{"formula": "vacant O site near the interface of orthorhombic-phase HfO2(100) on amorphous Al2O3", "case": "site 0.1 Å inside orthorhombic HfO2, counted from interface 2, coordinated to 1 Al and 2 Hf", "xc": "HSE06", "remark": "one site in one model; this method missed its lab check", "A_iso(177Hf) of the atom with the highest spin population, q = +1 [MHz]": 106.5}
{"formula": "interstitial H near the interface of amorphous HfO2 on amorphous SiO2", "case": "0.1 Å into the amorphous HfO2 from interface 1, bonded to 1 O at charge +1, bonded to 1 Si at charge -1", "xc": "HSE06", "remark": "one site in one model; the H stays a proton, with its electrons on the stack's own atoms; this method missed its lab check", "A_iso(177Hf) of the atom with the highest spin population, q = 0 [MHz]": 35.0}
{"formula": "an O vacancy near the interface of HfO2 on GaN(0001)", "case": "4.7 Å into the amorphous HfO2 from interface 2, the N face, (000-1), of GaN against HfO2, at a site bonded to 3 Hf", "xc": "HSE06", "remark": "one site in one model; this method missed its lab check", "A_iso(177Hf) of the atom with the highest spin population, q = +1 [MHz]": 112.8}